| formula | symmetry | case | functional | calculated band gap [eV] |
|---|---|---|---|---|
| ScAgSe2 | C2/m | on the lattice of ScAgS2 | hybrid DFT (HSE06) | 0.72 |
| Ru4SnN2O | P-6m2 | - | WC | 0.00 |
| ZrPtRuZn | F-43m | - | HSEsol | 0.00 |
| NbMoSeTe3 | P3m1 | - | N12-SX | 0.00 |
| As2OSeS | P1 | - | HSE06+D3(BJ) | 1.27 |
| PdAuIn2 | P4/mmm | P = 15 GPa | r2SCAN+rVV10 | 0.00 |
| SrAl2Te4 | I422 | constrained to the CaAl2Te4 lattice | hybrid DFT (HSE06) | 2.18 |
| TlInZnSiTe4 | I222 | +1.5% uniaxial deformation along [100], cell otherwise fixed | hybrid DFT (HSE06) | 0.65 |